CsSnH in P21/m was studied in PBEsol+SOC, where its bulk modulus B0 equals 12 GPa.